According to r²SCAN+rVV10, a C atom (in C5H5Ru; bonded to H, 2 C and Ru; one of 5 alike) of the adsorbed product of the step O-H* + RuCp2 → O-Ru(C5H5)* + CpH on hydroxyl-terminated α-Al$_{2}$O$_{3}$(0001) at a bridging OH coverage of 15.3 nm⁻² (coverage 0.73 per nm²) (remark: the product may have lower forms) has a carbon–hydrogen bond length of 1.08 Å, a shortest C–C bond of 1.43 Å, a largest bond length d(C–C) of 1.44 Å, a carbon–ruthenium bond length of 2.09 Å and a height above the topmost non-hydrogen atom of the adsorbate-free surface of 3.1 Å.
At the r²SCAN+rVV10 level, a C atom (in C9H22N3, which has no bond to the surface; bonded to 3 H and C; one of 4 alike) of reacted N,N'-diisopropyl-N'',N''-dimethylguanidine (turned into C9H22N3 (with H from the slab, with no bond to the surface)) on OH-terminated α-cristobalite SiO$_{2}$(101) bearing 4.9 single Si–OH groups per square nanometer (coverage 0.61 per nm²) (remark: other products may be lower) shows a carbon–hydrogen bond length of 1.09 Å, a d_C-C of 1.52 Å and a height above the topmost non-hydrogen atom of the adsorbate-free surface of 2.6 Å.
At the r²SCAN+rVV10 level, a C atom (in C8H20HfN2; bonded to 3 H and C; one of 4 alike) of the adsorbed product of the step O-H* + O-Hf(NEt2)3* → (O)2Hf(NEt2)2* + HNEt2 (earlier: Hf(NEt2)4 binds at O-H and loses NEt2 as HNEt2) on hydroxylated monoclinic HfO2(-111), with 2.3 terminal OH and 2.3 bridging OH per nm² (coverage 0.76 per nm²) (remark: the product may have lower forms) shows a carbon–hydrogen bond length of 1.09 Å, a d_C-C of 1.52 Å and a height above the topmost non-hydrogen atom of the adsorbate-free surface of 4.3 Å.
At the r²SCAN+rVV10 level, a C atom (bonded to H and 2 C, and to Mo of the surface; one of 2 alike) of intact adsorbed HfCp2Me2 on clean (110) surface of molybdenum (coverage 0.89 per nm²) (remark: partly dissociated, with a bond stretched by over 18%; at best metastable, as a reacted form is lower) shows a carbon–hydrogen bond length of 1.08 Å, a shortest C–C bond of 1.39 Å, a largest bond length d(C–C) of 1.48 Å, a distance from adsorbate C to the bonded surface Mo atom of 2.46 Å and a height above the topmost non-hydrogen atom of the adsorbate-free surface of 2.5 Å.
According to r²SCAN+rVV10, a C atom (bonded to 2 H, C and I) of intact adsorbed EtI on Ru(0001)-p(2×2)-O (θ = 1/4, hcp sites) (coverage 0.99 per nm²) has a carbon–hydrogen bond length of 1.09 Å, a d_C-C of 1.50 Å, a carbon–iodine bond length of 2.20 Å and a height above the topmost non-hydrogen atom of the adsorbate-free surface of 2.5 Å.
According to r²SCAN+rVV10, a C atom (in CHF2; bonded to H and 2 F, and to Si of the surface) of reacted CF2 (turned into CHF2 (with H from the slab, on Si)) on Si(111):H with a single H on every topmost Si atom (coverage 0.87 per nm²) (remark: other products may be lower) has a carbon–hydrogen bond length of 1.10 Å, a carbon–fluorine bond length of 1.38 Å, a distance from adsorbate C to the bonded surface Si atom of 1.94 Å and a height above the topmost non-hydrogen atom of the adsorbate-free surface of 1.9 Å.
According to r²SCAN+rVV10, a C atom (bonded to 3 H and C; one of 2 alike) of intact adsorbed iPrOH on Ir(111), with a quarter layer of O in fcc hollows (2×2) (coverage 0.98 per nm²) has a carbon–hydrogen bond length of 1.09 Å, a d_C-C of 1.51 Å and a height above the topmost non-hydrogen atom of the adsorbate-free surface of 3.0 Å.
At the r²SCAN+rVV10 level, a C atom (bonded to H, O and 2 C) of intact adsorbed AlMe2(OiPr) on β-Si$_{3}$N$_{4}$(0001) surface with 6.0 NH$_{2}$ and 6.0 NH groups per nm² (coverage 0.67 per nm²) shows a carbon–hydrogen bond length of 1.10 Å, a carbon–oxygen bond length of 1.42 Å, a d_C-C of 1.52 Å and a height above the topmost non-hydrogen atom of the adsorbate-free surface of 2.6 Å.
At the r²SCAN+rVV10 level, a C atom (bonded to H, 2 C and Hf; one of 5 alike) of intact adsorbed HfCp(NMe2)3 on bare NiAl(110) (coverage 1.08 per nm²) shows a carbon–hydrogen bond length of 1.08 Å, a d_C-C of 1.42 Å, a carbon–hafnium bond length of 2.51 Å and a height above the topmost non-hydrogen atom of the adsorbate-free surface of 4.8 Å.